## monoclinic PbCdKCsO$_{4}$ (space group P2/m, monoclinic)
MACE-MPA-0 (machine-learned potential) results
Voigt–Reuss–Hill shear modulus: 27.58 GPa
E$_{Hill}$: 72.84 GPa
highest phonon frequency at q = 0 for the cell used in the calculation: 429.9 cm⁻¹
mixing energy relative to K$_{2}$CdPbO$_{4}$ and Cs$_{2}$CdPbO$_{4}$ in the P2/m structure: 36.63 meV atom⁻¹
Poisson's ratio (Hill): 0.321
v$_{L}$ (polycrystal): 4.006 km s⁻¹

## orthorhombic Ti$_{2}$WNbO$_{8}$ (space group Pmmm, orthorhombic), hafnium on the titanium site (site 1 of 2), 1 in 6
PBEsol+DMFT results
largest paramagnetic-state d-shell local moment at long times: 0.078 Bohr magnetons
largest instantaneous d-electron local moment: 1.383 Bohr magnetons

## Fe3Ni (space group R-3m), (0001) surface, 6.5 Å film
hybrid DFT (HSE06) results
computed E$_{gap}$: 0.00 eV

## Sr3In2As4 (space group C2/m), (010) surface, 8.7 Å film
rev-vdW-DF2 results
electron affinity (EA): 3.45 eV

## hexagonal PtRh$_{5}$ (space group P$\bar{6}$2m, hexagonal), neutral rhodium antisite on the platinum site, 36-atom cell
SCAN+rVV10 results
mean density of states in a window of roughly ±0.4 eV centred on E$_{F}$: 1.662 states/eV per atom

## ZrTaSi (space group P4/nmm), neutral Ta vacancy, 24-atom cell
optPBE-vdW results
mean density of states in a window of roughly ±0.4 eV centred on E$_{F}$: 0.591 states/eV per atom

## hexagonal Co$_{3}$Ta (space group P6$_{3}$/mmc, hexagonal), (0001) face, 8.2 Å film
HSE03 results
magnetic moment per atom: 0.60 μB per atom

## SrCa2TeO6 (space group R-3)
DD-r2SCANH results
computed maximum gap around the Fermi energy: 6.927 eV
computed energy separation between the highest filled and lowest empty states: 6.927 eV

## beta-Ge$_{3}$N$_{4}$, scandium on the germanium site, 1 in 12
vdW-DF2 results
total spin moment m$_{s}$ of the cell: 0.921 Bohr magnetons
maximum site-projected spin moment: 0.209 Bohr magnetons

## tetragonal HgCd$_{2}$MgTe$_{4}$ (space group I$\bar{4}$2m, tetragonal), neutral cadmium interstitial, 40-atom cell, from the pure elements
DFT-LDA results
remark: doubtful: it includes the strain energy of another functional's geometry
defect formation enthalpy ΔH$_{f}$: 1.51 eV

## tetragonal RuNiCaGe$_{2}$ (space group I$\bar{4}$m2, tetragonal), neutral interstitial nitrogen, 25-atom cell, from the pure elements
r2SCAN+rVV10 results
defect formation enthalpy ΔH$_{f}$: 0.50 eV

## CaPt2ZnSi (space group P4/nmm), neutral Zn interstitial, 30-atom cell
HSE12 results
mean density of states in a window of roughly ±0.4 eV centred on E$_{F}$: 0.297 states/eV per atom

## orthorhombic In$_{6}$La$_{5}$Sr (space group Immm, orthorhombic)
BLYP results
remark: doubtful: it includes the strain energy of another functional's geometry
E$_{f}$: -0.46 eV/atom

## Na2 S3 Sb1 Sc1 Se1 (space group Pm)
DFT (PBEsol) results
E$_{f}$: -1.19 eV/atom

## rhombohedral ThOI$_{2}$ (space group R3m, rhombohedral), lanthanum on the thorium site, 1 in 7
rVV10 results
computed maximum gap around the Fermi energy: 1.537 eV
computed energy separation between the highest filled and lowest empty states: 0.000 eV

## tetragonal FeMnSi$_{2}$ (space group P4/mmm, tetragonal), neutral missing silicon atom, 32-atom cell
DFT (r2SCAN) results
avg. 1NN radial relaxation around the defect (+ outward, − inward): -0.043 Å
largest host-atom relaxation distance: 0.118 Å

## monoclinic Al$_{2}$Ca$_{3}$Si$_{2}$ (space group C2/m, monoclinic), indium on the aluminum site, 1 in 10
DFT (r2SCAN) results
mean density of states in a window of roughly ±0.4 eV centred on E$_{F}$: 0.278 states/eV per atom

## IrPdNi2Si2 (space group P4mm)
vdW-DF3-opt1 results
mean density of states in a window of roughly ±0.4 eV centred on E$_{F}$: 0.391 states/eV per atom

## MnFe2Ni3 (space group P4/nmm), (100) surface, 10.4 Å film
DFT (PBEsol) results
magnetic moment per atom: 1.68 μB per atom

## monoclinic HfAg$_{2}$RbCsSe$_{4}$ (space group P2, monoclinic), tantalum on the hafnium site, 1 in 4
DFT (PBEsol) results
substitution energy E$_{sub}$: 2.55 eV

## tetragonal IrCr (space group P4/mmm, tetragonal), (110) face, 16.8 Å film
TASK results
remark: doubtful: the cells may be in different spin or electronic states, so their differences needn't come from the stated change
mean density of states in a window of roughly ±0.2 eV centred on E$_{F}$: 0.858 states/eV per atom

## tetragonal CsCl$_{2}$ (space group I4/mmm, tetragonal), neutral interstitial hydrogen, 30-atom cell, Cl-rich
DFT (PBEsol) results
defect formation enthalpy ΔH$_{f}$: 2.28 eV

## monoclinic GaScY$_{6}$N$_{8}$ (space group P2/m, monoclinic), neutral missing nitrogen atom (site 1 of 4), 32-atom cell, from the pure elements
DFT-LDA results
remark: doubtful: it includes the strain energy of another functional's geometry
defect formation enthalpy ΔH$_{f}$: 2.99 eV

## monoclinic Zn$_{5}$PtY$_{2}$ (space group P2$_{1}$/m, monoclinic)
DFT (r2SCAN) results
a: 4.130 Å
unit-cell edge length b: 8.897 Å
length of lattice vector c: 8.272 Å